reaction Rh(CH2CHCHCH2)(Cp)* → Rh(cyclo[CCHCHCHCH])(CH2CHCHCH2)* + H* on Rh(111) precovered with 10.2 O per nm², cell cross-section 1.57 nm^2 | RPBE//rev-vdW-DF2 (remark: only an estimate, as no saddle converged) | Ea,app (from the gas-phase reactant) 2.17 eV | change in transition-state energy from the clean surface, with both energies relative to the gas 2.05 eV
*CH3CH2I → *CH2CH2I + *H on Mo(110) predosed with iodine to 5.3 atoms nm⁻², cell cross-section 1.12 nm^2 | optB88-vdW//rev-vdW-DF2 (remark: the same calculation in rev-vdW-DF2 missed its lab check on clean surfaces' barriers; the barrier may be too high, as the path starts above the reactants' lowest state; any barrier to entering the layer is left out; the saddle is mainly another motion than the bond's breaking; further bonds break past the saddle) | Ea,app (from the gas-phase reactant) -0.23 eV
reaction Ir(MeCp)(chd)* → Ir(chd)* + (MeCp)* on Ir(211) precovered with 7.7 CO per nm², 1.82 nm² cell, chd: 1,3-cyclohexadiene | optB88-vdW//rev-vdW-DF2 (remark: the same calculation in rev-vdW-DF2 missed its lab check on clean surfaces' barriers; any barrier to entering the layer is left out) | Ea,app (from the gas-phase reactant) -1.43 eV
step CH3OH* → CH3O* + H* on p-cymene-precovered Ru(10-15) (0.6 p-cymene/nm²), 1.69 nm² cell, cymene: p-cymene | optB88-vdW//rev-vdW-DF2 (remark: the same calculation in rev-vdW-DF2 missed its lab check on clean surfaces' barriers; the search may have missed a lower arrangement of the layer; any barrier to entering the layer is left out) | Ea,app (from the gas-phase reactant) -0.48 eV